Within r²SCAN+D4, RhTeCl (space group C2/m) is found to have a magnetic moment per atom of 0.0 μB/atom. Cu6Sb (space group P4/mmm) was studied in PBEsol, where its magnetic moment per atom equals 0.0 μB/atom. Within r2SCAN, FeGaN2 (space group I-42d) is found to have a magnetic moment per atom of 0.0 μB/atom. Within r2SCAN, Cu2Ni2Sc (space group I4/mmm) is found to have a magnetic moment per atom of 0.0 μB/atom. hexagonal Laves phase Be2V was studied in r2SCAN (remark: the magnetic order is undecided), where its magnetic moment per atom equals 0.0 μB/atom. Ta4Cu3 (space group P6/mmm) was studied in r2SCAN, where its magnetic moment per atom equals 0.0 μB/atom. Within r²SCAN+rVV10, TiO(SeO4) (space group P212121) is found to have a magnetic moment per atom of 0.0 μB/atom. In2CdNa (space group R-3m) was studied in r²SCAN+rVV10, where its magnetic moment per atom equals 0.0 μB/atom. PWO (space group P2/c) was studied in r²SCAN+rVV10, where its magnetic moment per atom equals 0.0 μB/atom. Within r2SCAN, ScYSi2H2 (space group Amm2) is found to have a magnetic moment per atom of 0.0 μB/atom. Within r2SCAN, Ni2ZnSi (space group Fm-3m) is found to have a magnetic moment per atom of 0.0 μB/atom. K2NbO4H (space group P1) was studied in r2SCAN, where its magnetic moment per atom equals 0.0 μB/atom. KCaF3 (space group R3c) was studied in PBEsol, where its magnetic moment per atom equals 0.0 μB/atom. Within r2SCAN, RhLaN (space group P42/mmc) is found to have a magnetic moment per atom of 0.0 μB/atom. SrMg4P (space group Cmcm) was studied in r2SCAN, where its magnetic moment per atom equals 0.0 μB/atom. Within r²SCAN+rVV10, BiPb2Tl (space group I4/mmm) is found to have a magnetic moment per atom of 0.0 μB/atom. Within r²SCAN+rVV10, YbAuBi (space group P63mc) is found to have a magnetic moment per atom of 0.0 μB/atom. ZrCs4Te3Se (space group Pnma) was studied in r2SCAN, where its magnetic moment per atom equals 0.0 μB/atom. CaIO4H (space group P1) was studied in r²SCAN+rVV10, where its magnetic moment per atom equals 0.0 μB/atom. Within r2SCAN, Sr2MgSi2 (space group P4/mbm) is found to have a magnetic moment per atom of 0.1 μB/atom. Within r2SCAN, yttrium indium oxide (space group R-3) is found to have a magnetic moment per atom of 0.0 μB/atom. WOSCl (space group C2) was studied in r2SCAN, where its magnetic moment per atom equals 0.0 μB/atom. AgRb2Cl (space group Cmcm) was studied in r2SCAN, where its magnetic moment per atom equals 0.0 μB/atom. Within r2SCAN, Sr2(NO3)(OH)3 (space group P-62m) is found to have a magnetic moment per atom of 0.0 μB/atom.